Computed values

formula & symmetry & method & result \\
\hline
CdCl2-type CoCl2 & R-3m & r²SCAN+U+rVV10 & Co 3d electron count per atom (filled states) 7.2; centroid of the occupied Co 3d PDOS (E_VBM = 0) -2.87 eV; Cl 3p electron count per atom (filled states) 5.6; centroid of the occupied Cl 3p PDOS (E_VBM = 0) -2.21 eV \\
AmCl5 & P-1 & r²SCAN+rVV10 & Am 6d electron count per atom (filled states) 1.7; Am 5f electron count per atom (filled states) 6.3; centroid of the occupied Am 5f PDOS (E_VBM = 0) -0.87 eV; Cl 3p electron count per atom (filled states) 5.2; centroid of the occupied Cl 3p PDOS (E_VBM = 0) -2.85 eV \\